Computed values

| crystal | space group | system | method | remark | me* [mₑ] |
|---|---|---|---|---|---|
| ordered Cd0.5Zn0.5Ga2O4 | #12 | under biaxial strain of -1% in the (001) plane | PBE+D3(BJ) | - | 0.19 |
| ordered Ge0.5Si0.5O2 | #5 | at 4 GPa | PW91 | - | 0.54 |
| NaLaZr2O6 | P4/mmm | at 8 GPa | DFT (PBE) | doubtful | 0.61 |
| ScInGa2O6 | #164 | - | LAK | - | 0.34 |
| CuGaC2O6 | R-3 | - | DFT (PBE) | - | 0.83 |
| ordered KSn0.5Ge0.5Cl3 | #6 | under biaxial strain of +1.5% in the (100) plane | DFT-LDA | - | 0.84 |
| Sr2ScNbO6 | #87 | - | DFT (PBEsol) | doubtful | 0.76 |
| beta-LiGaO2 | - | under biaxial strain of -1% in the (010) plane | DFT (PBE) | - | 0.40 |